Calculated properties

According to r²SCAN+rVV10 with HSE06 band edges, manganese substituting for indium (Mn_In) in CdInPS (No. 160) (in the growth that favours it most) (remark: further charges may be stable) has an E_f(q = +1, E_F = E_VBM) of 1.33 eV and an E_f(q = 0, E_F = E_VBM) of 1.23 eV. According to HSE06 with spin–orbit coupling, holes in Ag₂HgSnSe₂S₂ (No. 42) has a S (900 K, doping 1e+18 cm⁻³) of 3 μV K⁻¹, a S (900 K, doping 1e+19 cm⁻³) of 471 μV K⁻¹, a S (900 K, doping 1e+20 cm⁻³) of 311 μV K⁻¹ and a S (900 K, doping 1e+21 cm⁻³) of 157 μV K⁻¹. At the r2SCAN meta-GGA level, the 197Au Mössbauer spectrum of V6RhAu (Pm-3) shows a nuclear quadrupole splitting of Au of -0.07 mm/s, a principal EFG component V_zz at the Au site of -0.64 ×10²¹ V/m² and a η of the EFG at Au of 0.76. At the HSE06 hybrid DFT level, chlorine substituting for oxygen (Cl_O) in LiNbO₂ (No. 160) (site 3a at 0 0 0.42) shows a trap depth E_c − E_t (0/-) of 0.39 eV. At the r²SCAN with HSE06 band edges level, Te on V's site in V2Te2O9 (P21/c) (site 4e at -0.0 0.25 0.04) shows a trap level E_t − E_v (+/0) of 2.35 eV and a trap depth E_c − E_t (+/0) of 0.89 eV. At the r²SCAN+rVV10 with HSE06 band edges level, C2/c Bi₂Se₃O₁₀(100) on P2/c InNbO₄(110) (remark: this method missed its lab check) shows a conduction band offset ΔE_c (positive if lower in InNbO₄) of -0.44 eV. At the r2SCAN meta-GGA level, the Mössbauer signal from 193Ir nuclei in Mg₂Ni₃Ir (No. 194) shows a nuclear quadrupole splitting of Ir of -1.58 mm/s, a principal EFG component V_zz at the Ir site of -10.2 ×10²¹ V/m² and a η of the EFG at Ir of 0.00. At the r²SCAN+U level, FrCuMnF₆ (No. 2) shows an electron effective mass of 8.40 m0. According to r2SCAN meta-GGA, the Mössbauer signal from 193Ir nuclei in NdIrP (No. 109) has a nuclear quadrupole splitting of Ir of 6.08 mm/s, a principal EFG component V_zz at the Ir site of 39.2 ×10²¹ V/m² and a η of the EFG at Ir of 0.19. At the r2SCAN meta-GGA level, SrCa₂YRh (No. 123) shows a worst-axis ρ_0λ of 31.0 ×10⁻¹⁶ Ω m² and a transport spin polarization of -34 %. According to r2SCAN meta-GGA, the Mössbauer signal from 197Au nuclei in La₃Cu₃Au₂ (No. 63) has a nuclear quadrupole splitting of Au of 3.16 mm/s, a principal EFG component V_zz at the Au site of 29.7 ×10²¹ V/m² and a η of the EFG at Au of 0.15. At the r²SCAN+rVV10 level, the 197Au Mössbauer spectrum of CsHgAuSe2 (Cmme) shows a nuclear quadrupole splitting of Au of -5.26 mm/s, a principal EFG component V_zz at the Au site of -48.5 ×10²¹ V/m² and a η of the EFG at Au of 0.37. According to r²SCAN+rVV10 with HSE06 band edges, Bi2Te2S on WSe2 (remark: this method failed a lab check: barrier for holes) has a valence band offset ΔE_v (positive if lower in Bi₂Te₂S) of 0.324 eV. At the r²SCAN+rVV10 level, a Fm3̄m TbTe(100)/Pn3̄m Ag₂O(100) stack (remark: this method failed a lab check: work of separation) shows a work of separation of 3.26 J/m^2. At the G0W0 from r²SCAN level, tetragonal PbTiO3 (P4mm) (on the r2SCAN structure) shows a calculated lowest direct bandgap of 4.33 eV. At the r²SCAN with spin–orbit coupling level, holes in Ag2In2GeSe6 (Cc) (remark: The undoped crystal's own electrons and holes change the coefficient by 10 μV/K or more up to 10¹⁹ per cm³ at 900 K, and the second set's often at heavier doping and lower temperature too. Those values, of which some even have their sign reversed, hang on the gap, and on giving electrons and holes the same relaxation time. r2SCAN usually makes a gap too narrow. HSE06 gives these bands a gap of 1.34 eV) shows a S (900 K, doping 1e+18 cm⁻³) of -43 μV K⁻¹.